InGaZnO4 (amorphous, quench rate = 270 K/ps), Ga atom (bonded to 5 O at 1.90 to 2.11 Å), defect-free, quenched sample 4
functional: HSE06 on r2SCAN geometries
remark: such values missed their lab check; a learned potential made the glass
C_Q(⁷¹Ga): -11.6 MHz